Calculated properties

formula; symmetry; system; theory; remark; substitution energy [eV]
C; #227; substitutional Ge impurity, 1 in every 54 substituted; PET-OMat-S (machine-learned potential); -; 6.68
half-Heusler HfNiSn; -; substitutional Al impurity at the Sn site, 1 in every 8 substituted; PET-OMat-S (machine-learned potential); -; 0.33
ordered MgSe0.4Te0.6; #12; substitutional Hg impurity at the Mg site (site 3 of 3), 1 in every 15 substituted; SevenNet-0 (machine-learned potential); -; 1.98
willemite-II Si3N4; -; substitutional C impurity at the N site, 1 in every 16 substituted; r²SCAN+rVV10; doubtful: it includes the strain energy of another functional's geometry; 3.33
Ag2S; #63; substitutional I impurity at the S site, 1 in every 8 substituted; PBE; -; 1.04
Hf2SnSiO8; I-4m2; Ge substituting for Sn, 1 in 4; LDA; doubtful; -1.93
YCo4B; #191; substitutional Hf impurity at the Y site (20-fold site), 1 in every 6 substituted; PBEsol; -; -0.18
Sn4Ge2Se3Te3; #6; substitutional Bi impurity at the Te site (site 1 of 3), 1 in every 6 substituted; r²SCAN+rVV10; doubtful: it includes the strain energy of another functional's geometry; 0.87
ordered Mg0.5Hg0.5S; #160; substitutional Li impurity at the Mg site, 1 in every 7 substituted; PBE+D3(BJ); doubtful: it includes the strain energy of another functional's geometry; 1.40
luzonite-type In0.25Ga0.75As; -; substitutional Pb impurity at the In site, 1 in every 4 substituted; LDA; doubtful: it includes the strain energy of another functional's geometry; 1.47
Ga4Al2As5Sb; #6; substitutional Te impurity at the Sb site, 1 in every 4 substituted; LDA; doubtful: it includes the strain energy of another functional's geometry; -0.18
Si3CGe2; #8; substitutional N impurity at the C site (site 1 of 2), 1 in every 6 substituted; PBEsol; -; -1.37
PbSnSSe; #156; substitutional As impurity at the Se site, 1 in every 9 substituted; rev-vdW-DF2; -; 1.08
TiTaAl6; P4/mmm; W substituting for Ti, under +1% of biaxial strain in the (001) plane, 1 in 4; PET-OMAD-S (machine-learned potential); -; 1.04
CdTi2SnO6; #146; substitutional Sb impurity at the Sn site, 1 in every 4 substituted; PBEsol; -; 1.37
infinite-layer CaCuO2; -; substitutional Y impurity at the Ca site, 1 in every 8 substituted; SCAN; doubtful: it includes the strain energy of another functional's geometry; -2.28
GaAl; Aem2; Pb substituting for Ga, 1 in 16; optB88-vdW; doubtful: it includes the strain energy of another functional's geometry; 0.91
PbSn2O3; P4/nmm; Bi substituting for Sn (site 2 of 2), 1 in 8; PBEsol; doubtful: it includes the strain energy of another functional's geometry; 1.27
SiC; P3m1; Sb substituting for Si (site 3 of 5), 1 in 20; PBE; -; 4.40
TiSSe; -; As substituting for S in a sheet, 1 in 12; PET-OMAD-S (machine-learned potential); -; 1.97
half-Heusler TiPtSn; F-43m; V substituting for Ti, 1 in 8; AM05; doubtful: it includes the strain energy of another functional's geometry; 1.88
CdI2-type FeI2; -; substitutional Cr impurity at the Fe site, 1 in every 8 substituted; rev-vdW-DF2; -; -0.48
Si5Ge4Sn; Imm2; Sb substituting for Ge (next to 4 Ge), 1 in 20; PBE; doubtful; 0.83
ordered W0.5Mo0.5N; #194; substitutional S impurity at the N site, 1 in every 16 substituted; PBE; -; 2.01
Ge5Si; #4; substitutional B impurity at the Si site, 1 in every 4 substituted; PBEsol; doubtful; 0.85
B2 FeRh; Pm-3m; Ir substituting for Rh, 1 in 16; SevenNet-0 (machine-learned potential); -; 0.12
ordered RuGe0.5Si0.5; #123; substitutional Al impurity at the Ge site, 1 in every 8 substituted; r²SCAN; doubtful: it includes the strain energy of another functional's geometry; -1.56
ZnS; #160; substitutional As impurity at the S site (site 1 of 3), 1 in every 12 substituted; MACE-MPA-0+D3(BJ) (machine-learned potential); -; 2.31
ordered W0.5Mo0.5O3; #99; substitutional Nb impurity at the W site, 1 in every 4 substituted; rev-vdW-DF2; doubtful: it includes the strain energy of another functional's geometry; 0.25
Sn2CdSeTe2; #156; substitutional P impurity at the Se site, 1 in every 4 substituted; PET-MAD-S 1.6 (machine-learned potential); -; 1.24
In2GaSb3; #156; substitutional Sn impurity at the Ga site, 1 in every 4 substituted; PBE+D3(BJ); doubtful: it includes the strain energy of another functional's geometry; 0.56
TaPt3S2Se6; #6; substitutional Sb impurity at the S site (next to 2 Pt and 1 Ta), 1 in every 6 substituted; PET-OMat-S (machine-learned potential); doubtful: it includes the strain energy of another functional's geometry; 0.97